Simulation summary

reaction Mo(CH<sub>2</sub>CHCH<sub>2</sub>)<sub>4</sub>* + O* → Mo(CH<sub>2</sub>CHCH<sub>2</sub>)<sub>3</sub>* + CH<sub>2</sub>CH(CH<sub>2</sub>)O* on Mo(110) precovered with 9.1 O per nm², slab area 1.75 × 10⁻¹⁴ cm² per cell by harmonic transition-state theory on RPBE//rev-vdW-DF2 (remark: the barrier may be far too high, as the path may not begin at the reactant's lowest pose; the path's real top is probably higher; only an estimate, as no saddle converged; may be too fast, as any rise to the separated fragments isn't counted) → log10 k<sub>fwd</sub> (s⁻¹ per site, unit coverages) at 200 °C -19.0, log10 k<sub>fwd</sub> (s⁻¹ per site, unit coverages) at 300 °C -13.3, log10 k<sub>fwd</sub> (s⁻¹ per site, unit coverages) at 400 °C -9.2
the reaction CHCHCHCCHCH* + O* → CHCHCCHCCH* + OH* on Rh(100) by harmonic transition-state theory on r2SCAN+rVV10//rev-vdW-DF2 (remark: the same calculation in rev-vdW-DF2 missed its lab check on barriers) → log10 k<sub>fwd</sub> (s⁻¹ per site, unit coverages) at 200 °C -4.0, log10 k<sub>fwd</sub> (s⁻¹ per site, unit coverages) at 300 °C -1.1, log10 k<sub>fwd</sub> (s⁻¹ per site, unit coverages) at 400 °C 1.0, log₁₀(k_−1/s⁻¹), reverse step, per site with θ = 1 for each reacting adsorbate, T = 300 °C -3.9
the reaction Ir(C2H4)2(Cp)* → Ir(cyclo[CCHCHCHCH])(C2H4)2* + H* on Ir(211) precovered with 5.5 H per nm², 1.82 nm² cell by harmonic transition-state theory on RPBE//rev-vdW-DF2 (remark: an adsorbate's ring lies on the surface, and has nearly left its metal; the barrier may be far too high, as the path may not begin at the reactant's lowest pose; may be too fast, as any rise to the separated fragments isn't counted) → log10 of the forward rate coefficient in s⁻¹ at 200 °C 0.1, log10 of the forward rate coefficient in s⁻¹ at 300 °C 2.2, log10 of the forward rate coefficient in s⁻¹ at 400 °C 3.7
decomposition of adsorbed SiH<sub>2</sub>CH<sub>3</sub> to adsorbed CH<sub>3</sub> and adsorbed SiH<sub>2</sub> on Si/Ti-terminated Ti<sub>5</sub>Si<sub>3</sub>(0001) by harmonic transition-state theory on rev-vdW-DF2 (remark: this method missed its lab check on barriers; the program warned about an electronic state) → log10 of the forward rate coefficient in s⁻¹ at 200 °C -1.3, log10 of the forward rate coefficient in s⁻¹ at 300 °C 1.4, log10 of the forward rate coefficient in s⁻¹ at 400 °C 3.3, log₁₀(k_−1/s⁻¹), reverse step, per site with θ = 1 for each reacting adsorbate, T = 300 °C -0.2
the reaction MoBr2* → MoBr* + Br* on Si-terminated hexagonal MoSi2(10-11) by harmonic transition-state theory on RPBE//rev-vdW-DF2 → log10 of the forward rate coefficient in s⁻¹ at 200 °C 9.2, log10 of the forward rate coefficient in s⁻¹ at 300 °C 9.8, log10 of the forward rate coefficient in s⁻¹ at 400 °C 10.2
reaction Al(N(CH3)2)2(MeCp)* → Al(N(CH3)2)(MeCp)* + N(CH3)2* on Al-terminated D023-ZrAl3(110) by harmonic transition-state theory on rev-vdW-DF2 (remark: this method missed its lab check on barriers) → log10 of the forward rate coefficient in s⁻¹ at 200 °C 8.1, log10 of the forward rate coefficient in s⁻¹ at 300 °C 9.0, log10 of the forward rate coefficient in s⁻¹ at 400 °C 9.7, log₁₀(k_−1/s⁻¹), reverse step, per site with θ = 1 for each reacting adsorbate, T = 300 °C 2.2, log10 γ at 300 °C, γ = reaction probability per gas-surface collision 0.0
surface reaction CH<sub>3</sub>CCH<sub>2</sub>* → CH<sub>3</sub>C* + CH<sub>2</sub>* on θ-phase CuAl<sub>2</sub>(101) (Al/Cu termination) by harmonic transition-state theory on rev-vdW-DF2 (remark: this method missed its lab check on barriers) → log10 of the forward rate coefficient in s⁻¹ at 200 °C -3.1, log10 of the forward rate coefficient in s⁻¹ at 300 °C -0.3, log10 of the forward rate coefficient in s⁻¹ at 400 °C 1.6, log₁₀(k_−1/s⁻¹), reverse step, per site with θ = 1 for each reacting adsorbate, T = 300 °C 7.5
reaction Co(EtCp)2* → Co(cyclo[C(CHCH3)CHCHCHCH])(EtCp)* + H* on Si-terminated CoSi2(111) precovered with 2.7 N(CH3)2 per nm², slab area 1.49 × 10⁻¹⁴ cm² per cell by harmonic transition-state theory on optB88-vdW//rev-vdW-DF2 (remark: the same calculation in rev-vdW-DF2 missed its lab check on clean surfaces' barriers; may be too fast, as any rise to the separated fragments isn't counted) → log10 of the forward rate coefficient in s⁻¹ at 200 °C 0.8, log10 of the forward rate coefficient in s⁻¹ at 300 °C 3.0, log10 of the forward rate coefficient in s⁻¹ at 400 °C 4.5, log10 γ (reaction probability per gas-phase collision with the surface, no blocking by the layer, 300 °C) -2.2
splitting of chemisorbed CH<sub>3</sub>Cl into adsorbed CH<sub>3</sub> and a chlorine adatom on Si-terminated Mo<sub>5</sub>Si<sub>3</sub>(110) by harmonic transition-state theory on RPBE//rev-vdW-DF2 (remark: the reactant is unbound in this method, so this means little) → log10 of the forward rate coefficient in s⁻¹ at 200 °C 11.1, log10 of the forward rate coefficient in s⁻¹ at 300 °C 11.6, log10 of the forward rate coefficient in s⁻¹ at 400 °C 12.0
reaction Ni(CH2CHCH2)(Cp)* + H* → Ni(CH2CHCH2)* + CpH* on Ni/Si-terminated NiSi(010) (axes b < a < c) by harmonic transition-state theory on r2SCAN+rVV10//rev-vdW-DF2 (remark: the same calculation in rev-vdW-DF2 missed its lab check on barriers; the saddle is only one stage's, and another may be higher; DFT didn't follow the whole path) → log10 k<sub>fwd</sub> (s⁻¹ per site, unit coverages) at 200 °C -1.6, log10 k<sub>fwd</sub> (s⁻¹ per site, unit coverages) at 300 °C 1.0, log10 k<sub>fwd</sub> (s⁻¹ per site, unit coverages) at 400 °C 2.8, log₁₀(k_−1/s⁻¹), reverse step, per site with θ = 1 for each reacting adsorbate, T = 300 °C -14.0
formation of Ru(PF<sub>3</sub>)<sub>4</sub>* and PF<sub>3</sub>* from Ru(PF<sub>3</sub>)<sub>5</sub>* on the (0001) facet of Ru already carrying 1.9 PF<sub>3</sub>* per nm², slab area 1.59 × 10⁻¹⁴ cm² per cell by harmonic transition-state theory on RPBE//rev-vdW-DF2 (remark: the saddle is mainly another motion than the bond's breaking; may be too fast, as any rise to the separated fragments isn't counted; further bonds break past the saddle; the reactant is unbound in this method, so this means little) → log10 of the forward rate coefficient in s⁻¹ at 200 °C -6.2, log10 of the forward rate coefficient in s⁻¹ at 300 °C -3.2, log10 of the forward rate coefficient in s⁻¹ at 400 °C -1.1
reaction TiCpCl3* → TiCl3* + (Cp)* on Al-terminated γ-TiAl(110) precovered with 6.6 H per nm², slab area 1.37 × 10⁻¹⁴ cm² per cell by harmonic transition-state theory on optB88-vdW//rev-vdW-DF2 (remark: the same calculation in rev-vdW-DF2 missed its lab check on clean surfaces' barriers; the layer rearranges into a lower form than its reference; counts from the reactant's rearranged layer; the top may be too high, as its layer is in a higher form than the reactant's; DFT didn't follow the whole path; may be too fast, as any rise to the separated fragments isn't counted) → log10 of the forward rate coefficient in s⁻¹ at 200 °C 1.9, log10 of the forward rate coefficient in s⁻¹ at 300 °C 3.8, log10 of the forward rate coefficient in s⁻¹ at 400 °C 5.1